Computed values

Compound  Symmetry  Functional  J_s [T]  Spin polarization at the Fermi level [%]
VFe2Ru  F-43m  DFT-r2SCAN  1.12  -34
Cs2RbCr2Cl7  I4/mmm  r²SCAN+U+rVV10  0.28  100